Calculated properties

Formula & Space group & System & Functional & Volume per atom [Å3/atom] \\
\hline
ordered ZnS0.75Se0.25 & P-4m2, #115 & at 8 GPa & CHGNet 0.3.0 (machine-learned potential) & 19 \\